Task: estimate the HSE06 ΔSCF on r2SCAN+rVV10 geometries result for a C atom (in C2H3O2; bonded to 3 H and C) of reacted acetic acid (split into C2H3O2 (on Ga) and H (on N)) on clean GaN(10-10) (adsorbed at a surface density of 1.01 × 10¹⁴ per cm²) (remark: not checked against measurements; other products may be lower).
Answer: C 1s CLS vs. the C site with 3 H and one C as bonded neighbors in gas-phase AcOH -0.92 eV

Q: What does ωB97X-D3(BJ) give for gaseous ZnClBr⁻ (doublet, anion of: bromochlorozinc)?
A: The ZPVE is 0.037 eV.

Q: What does r2SCAN+rVV10 give for polar orthorhombic (Pca21) ZrO2 with Al on 12.5% of the cation sites and F on 6.25% of the anion sites (fully relaxed, single Zr28Al4O60F4 SQS) (remark: not checked against measurements; the polar phase is strongly distorted; a more distorted form of the stress-free polar phase is lower)?
A: The a is 5.317 Å, the b-axis length is 5.006 Å and the c-axis lattice parameter is 5.072 Å.

Q: What does HSE06 give for F incorporated on the O sublattice in O2Zr [Pca2_1] (substitutional 4a site bonded to 3 Zr and 1 O, mean bond length at the site 2.23 Å, atoms exchanged with the pure elemental phases) (remark: not checked against measurements)?
A: The formation energy with the Fermi level at midgap is -1.14 eV, the ground-state defect charge for EF − EV = Eg/2 is 1 e, the defect formation energy at the valence band maximum (q = +1) is -3.90 eV and the defect formation energy at the valence band maximum (q = 0) is 1.24 eV.

Q: What does rev-vdW-DF2 give for the band of the bend of NH bonded to Al and Hf (mixed with the rock of NH2 bonded to Al; the lower in wavenumber of 2 such; one mode per cell) at the reacting site after the step N-H* + Hf(NMe2)4 → N-Hf(NMe2)3* + HNMe2 on AlN(10-10) surface with each top-layer Al capped by one NH2 and each top-layer N by one H (simulation cell of 0.9 nm²) (remark: the product may have lower forms)?
A: The harmonic frequency is 686 cm-1.

Q: What does ωB97X-D3(BJ) give for gaseous WOBr⁻ (triplet, anion of: bromooxotungsten) (remark: a ground state's spin is unsure)?
A: The harmonic wavenumber of normal mode 1 of 3 in order of increasing frequency is 54 cm-1, the harmonic wavenumber of normal mode 2 of 3 in order of increasing frequency is 209 cm-1 and the harmonic wavenumber of normal mode 3 of 3 in order of increasing frequency is 994 cm-1.

Q: What does ωB97M-V/SMD//B3LYP-D4 give for the aqueous-phase reaction between CH3C(O)OOH and Ge(OH)(SiH3)3 forming CH3COOH and Ge(OH)(SiH3)2(OSiH3) (1 M undissociated species in pure water, implicit solvent only) (remark: checked against only a few measurements)?
A: The reaction free energy at 25 °C is -444.1 kJ mol⁻¹ and the electronic energy change of the reaction is -450.5 kJ mol⁻¹.

Task: estimate the ωB97M-V/SMD//B3LYP-D4 with no outer waters result for the aqueous-phase ligand substitution [Pb(H2O)6]²⁺ + C5H7O2⁻ → [Pb(C5H7O2)(H2O)3]⁺ + 3 H2O (ligand, in any protonation state: acetylacetonate) (remark: this method missed its lab check; the method's mean absolute error on like measurements is 8.1 log units).
Answer: log K for binding at 25 °C 13.8 and standard Gibbs free energy of reaction at 25 °C -78.6 kJ mol⁻¹

Q: What does transition-state theory on r2SCAN+rVV10 give for the reaction MoCl5 → MoCl4* + Cl* at a full inhibitor layer of butanethiol (bound by BuSH → C4H9* + S* + ½ H2; 2.7 per nm²), less one molecule per cell, on bare W(110) surface (in-plane cell area 1.48 nm², pressure of the gas 10 Pa) (remark: not checked against measurements; an unconfirmed saddle; the product can fall back, so it assumes a further step that takes 1 s; with estimated vibrations)?
A: The log10(net TOF / s⁻¹) at 250 °C, without competing reactions is 0.5, the log10(net TOF / s⁻¹) at 400 °C, without competing reactions is 0.6 and the log10(net TOF / s⁻¹) at 550 °C, without competing reactions is 0.7.

Task: estimate the PBE0-D3(BJ)/SMD//B3LYP-D4 with 12 explicit outer waters result for the solution-phase equilibrium [Zn(C2H7NO)(H2O)4]²⁺ ⇌ [Zn(C2H7NO)(OH)(H2O)]⁺ + H⁺ + 2 H2O (solvent: water) (ligand, in any protonation state: ethanolamine) (remark: the same calculation in ωB97M-V/SMD missed its lab check; the method's mean absolute error on like measurements is 2.2 log units).
Answer: pK_a at 25 °C 6.5

Q: What does r2SCAN on HSE06 geometries give for interstitial N in beta-N4Si3 (charge +2, spin 1/2, about Cs symmetry, nucleus: N with 3 Si at 1.68 to 1.76 Å, 3.35 Å from the atom with the most spin, mean of 2 alike) (remark: in a test radical the isotropic part was over 25% off the all-electron value)?
A: The isotropic hyperfine parameter A_iso of ¹⁴N is 3.66 MHz and the axial part b of the ¹⁴N hyperfine interaction (A∥ = a_iso + 2b) is 1.53 MHz.

Q: What does PBEsol give for Si2Ti [Fddd] (C54 phase, b < a < c, uniaxial tension along [101], all other stress components relaxed)?
A: The true stress at 1% elongation is 2.12 GPa, the true stress at 2.5% elongation is 5.24 GPa, the true stress at 5% elongation is 10.2 GPa, the true stress at 7.5% elongation is 14.7 GPa, the true stress at 10% elongation is 18.4 GPa and the true stress at 12.5% elongation is 21.1 GPa.

Task: estimate the r2SCAN ΔSCF on HSE06 geometries result for a C atom (bonded to 1 H at 1.08 Å and 3 Si at 1.85 to 1.89 Å; bonded to the added H; 2.2 Å into the 4H-SiC from the interface) at a Si vacancy with added 4 H (charge 0; 1.9 Å into the 4H-SiC from the interface) in a stack of nitrided SiO2 on 4H-SiC(11-20) (remark: atoms' shifts narrowly missed their lab check; one small model of the interface).
Answer: C 1s core-level shift relative to the same atom in the defect-free structure -0.02 eV

Q: What does PBEsol ΔSCF on r2SCAN+rVV10 geometries give for a surface Ga atom (bonded to 4 O; 2.5 Å below the surface's top heavy atom) of pristine am-InGaZnO4 surface (remark: its lab check passed, but had no case like this; one small patch, and a learned potential made the glass; its calibration, in a metal, may not carry over)?
A: The Ga 2p3/2 photoelectron peak position on a vacuum-referenced binding-energy scale calibrated with one experimental line is 1122.51 eV.

Q: What does transition-state theory on optB88-vdW//r2SCAN+rVV10 give for the reaction [C2H5S]* + Ru(EtCp)2 → EtCp* + [C2H5S]Ru(EtCp) (Ru(EtCp)2 = bis(ethylcyclopentadienyl)ruthenium) at a full inhibitor layer of ethanethiol (bound by EtSH → C2H5S* + ½ H2; 6.1 per nm²) on bare Cu(111) surface (in-plane cell area 1.48 nm², pressure of the gas 10 Pa) (remark: not checked against measurements; a higher saddle may lie on the way; a surface atom is drawn up, over an unknown barrier; an inhibitor lifts off the surface, over an unknown barrier; from a constrained structure, not a true saddle; with estimated vibrations)?
A: The log10(net TOF / s⁻¹) at 150 °C, without competing reactions is -40.4, the log10(net TOF / s⁻¹) at 250 °C, without competing reactions is -32.0 and the log10(net TOF / s⁻¹) at 350 °C, without competing reactions is -26.3.

Task: estimate the ωB97M-V/SMD//B3LYP-D4 result for the aqueous cleavage of the Al-Sb bond of Al(OH)2(H2O)-SbH2 (a cluster model of AlSb) by HBr (3 further explicit waters, etchant at 1 mol/L, its parts already together, a path on which the metal first binds the new group) (remark: this method missed its lab check; the metal has fewer neighbors than in many solids, so may react far more easily than its film; the metal may hold too few waters; ωB97M-V's barriers on metals are below measured ones).
Answer: electronic part (gas phase) of the Gibbs activation barrier at 25 °C 69.9 kJ mol⁻¹, implicit solvation term in ΔG‡ (25 °C) -28.1 kJ mol⁻¹, zero-point correction to the Gibbs free energy barrier at 25 °C -4.0 kJ mol⁻¹, thermal enthalpy term ΔH‡_therm of the Gibbs energy of activation at 25 °C -0.9 kJ mol⁻¹ and entropic component of the activation free energy (−TΔS, 25 °C) 2.6 kJ mol⁻¹

Q: What does rev-vdW-DF2 give for an adlayer of CH on Si-terminated TaSi2(10-12) (1.53 nm² cell)?
A: The eΦ at an adsorbate coverage of 0.7 per nm² is 4.86 eV, the q_Bader per adsorbate (average, 0.7 nm⁻²) is -1.72 e, the eΦ at an adsorbate coverage of 2.0 per nm² is 4.72 eV, the q_Bader per adsorbate (average, 2.0 nm⁻²) is -1.64 e, the eΦ at an adsorbate coverage of 3.9 per nm² is 4.46 eV and the q_Bader per adsorbate (average, 3.9 nm⁻²) is -1.60 e.

Q: What does HSE06 + Boltzmann transport with a constant mean free path give for anti-ThCr2Si2-type BiLa2O2 (cell and coordinates from the r²SCAN meta-GGA) (remark: not checked against measurements)?
A: The transverse orbital magnetoresistance Δρ/ρ at Bλ = 100 T nm (averaged over three axes) is 0.62 %, the transverse orbital magnetoresistance Δρ/ρ at Bλ = 1000 T nm (averaged over three axes) is 22 %, the longitudinal orbital MR (three-axis average, field × mean free path = 100 T nm) is 0.24 % and the longitudinal orbital MR (three-axis average, field × mean free path = 1000 T nm) is 5.3 %.

Task: estimate the r2SCAN + Boltzmann transport with a constant mean free path result for AlLuPd [P-62m] (cell and coordinates from the r²SCAN meta-GGA) (remark: this method missed its lab check; the bands' parts of the mean Hall coefficient nearly cancel, so unequal scattering could change even its sign; so anisotropic that a polycrystal's value can lie far from the mean).
Answer: apparent charge-carrier density from the modulus of the mean Hall constant at 295 K 9.92 ×10²² cm⁻³ and Hall mobility per nm of mean free path at 295 K 0.508 cm² V⁻¹ s⁻¹

Q: What does RPBE//r2SCAN+rVV10 give for the reaction Ga (adatom) + Al (top layer) → Ga (top layer) + Al (adatom) (an adatom's exchange into the top layer) on clean (110) face of AlAs (surface supercell of 1.36 nm²) (remark: not checked against measurements)?
A: The Ea is 1.35 eV and the barrier for the reverse reaction is 0.73 eV.

Task: estimate the ωB97X-D3(BJ) result for the gas-phase reaction HfCpCl3 + Si(NH2)(OSiH3)3 → Hf(NH2)CpCl2 + SiCl(OSiH3)3 (second reactant: a molecular model of an amino group on oxide; surface modeled: silicon oxynitride).
Answer: Hf-N distance (new bond, first product) 2.02 Å, Mayer bond order (MBO) of the newly formed Hf–N bond in the first product 1.19, q_Hirshfeld(Hf) in product 1 0.59 e, Si-Cl bond length in the second product (bond formed by the reaction) 2.06 Å, Mayer bond index for the Si-Cl bond formed in the second product 1.12 and Si Hirshfeld charge (reaction site, product 2) 0.57 e

Task: estimate the harmonic transition-state theory on RPBE//rev-vdW-DF2 result for the reaction HCN* → CN* + H* on Si-terminated ZrSi2(021) (axes c < a < b) (remark: the surface itself rearranges).
Answer: base-10 logarithm of the forward reaction rate constant in s⁻¹ at 200 °C 1.5, base-10 logarithm of the forward reaction rate constant in s⁻¹ at 300 °C 3.6, base-10 logarithm of the forward reaction rate constant in s⁻¹ at 400 °C 5.1, log10 kb (s⁻¹ per site, unit coverages) at 300 °C -1.0 and log10 of the reaction probability per gas-surface collision at 300 °C -5.7

Task: estimate the r2SCAN+rVV10 result for initially bare CoSi2(111), ending in a Si-Co-Si trilayer, after adsorbing 0.9 H per nm² (1.10 nm² cell).
Answer: mean Bader charge (added H bonded to 1 Co and 1 Si) -0.45 e, mean H-Co bond length (added H bonded to 1 Co and 1 Si) 1.595 Å and mean H-Si bond length (added H bonded to 1 Co and 1 Si) 1.716 Å

Q: What does r2SCAN give for a perfect crystal of C11b WSi2 (pulled normal to (101) at 0 K with the lateral lattice held and no shear, in its smallest cell, which allows no slip) (remark: not checked against measurements)?
A: The ideal tensile strength (maximum normal stress) is 45.6 GPa.